DFT results

PBEsol predicts that a neutral germanium antisite on the titanium site (14-fold site) in Ti6IrGe2 in P-62m (27 atoms/cell) has a DOS within ~0.4 eV of E_F of 0.918 states/eV per atom.

PBEsol gives LaY3Ag4O4 in I4mm a DOS within ~0.4 eV of E_F of 0.224 states/eV per atom and an energy of mixing ΔE_mix (reference states: LaAgO and YAgO, both in space group P4/nmm) of 4.532 meV atom⁻¹.

HSE06 gives Y6Ga2Al in P-62m a DOS within ~0.4 eV of E_F of 0.942 states/eV per atom.

TASK predicts that palladium-site gold in Hf4PdGa in P4/mcc (sublattice concentration 1/4) has a DOS within ~0.4 eV of E_F of 0.861 states/eV per atom.